Calculated properties

compound & method & remark & activation energy along the proposed path, from separately adsorbed reactants [eV] \\
\hline
O* + HCl* → Cl* + OH* on W(110) & rev-vdW-DF2 & this method missed its lab check; no saddle, as the path falls straight to the products; the top lies below the separated reactants or products & -0.16 \\
reaction HBr* + O* → OH* + Br* on Mo/N-terminated β-Mo2N(001) & RPBE//rev-vdW-DF2 & no saddle, as the path falls straight to the products & 0.05 \\
surface step CoCl* + H* → Co* + HCl* on the Co(0001) surface & optB88-vdW//rev-vdW-DF2 & the same calculation in rev-vdW-DF2 missed its lab check; probably too high; no saddle, and the path may rise further & 1.88 \\
surface step MoBr* + H* → Mo* + HBr* on the Mo(321) surface & r2SCAN+rVV10//rev-vdW-DF2 & the same calculation in rev-vdW-DF2 missed its lab check; no saddle, and the path may rise further; the top lies below the separated reactants or products & 2.03 \\
conversion of surface-bound RuOF$_4$ and Si(CH$_3$)$_3$ into surface-bound RuOF$_3$ and SiF(CH$_3$)$_3$ on Ru(0001) & rev-vdW-DF2 & this method missed its lab check; no saddle, as the path falls straight to the products; further bonds break past the saddle & 0.23 \\
reaction of surface-bound TiCl$_2$ with one hydrogen adatom to yield TiCl and HCl, both adsorbed, on the Si-terminated (210) face of TiSi (b axis shortest, a axis longest) & optB88-vdW//rev-vdW-DF2 & the same calculation in rev-vdW-DF2 missed its lab check; a stray imaginary mode, so a lower structure may lie near; no saddle was found on the path & 2.59 \\
reaction of adsorbed Ta(NH$_2$)I$_4$ with adsorbed H to form adsorbed Ta(NH$_2$)I$_3$ and HI on the N-terminated (10$\bar{1}$1) surface of ε-TaN & r2SCAN+rVV10//rev-vdW-DF2 & the same calculation in rev-vdW-DF2 missed its lab check; close to its periodic image, so may depend on the cell's size; the barrier may be far too high, as the path may not begin at the reactant's lowest pose; no saddle, and the path may rise further & 3.56 \\
reaction AlH(CH$_3$)$_2$Cl* + RuCl(CO)$_3$* → Al(CH$_3$)$_2$Cl* + RuHCl(CO)$_3$* on the Al-terminated RuAl(100) surface & RPBE//rev-vdW-DF2 & no saddle, as the path falls straight to the products & 1.17 \\
Langmuir–Hinshelwood reaction PtF$_6$* + SiH$_3$* → PtF$_5$* + SiH$_3$F* on the Si termination of PtSi(011) (axis convention b < a < c) & r2SCAN+rVV10//rev-vdW-DF2 & the same calculation in rev-vdW-DF2 missed its lab check; no saddle, as the path falls straight to the products; further bonds break past the saddle & 0.44 \\
the reaction HI* + Cl* → HCl* + I* on Cu(111) & r2SCAN+rVV10//rev-vdW-DF2 & the same calculation in rev-vdW-DF2 missed its lab check; no saddle, as the path falls straight to the products; the top lies below the separated reactants or products & -0.10 \\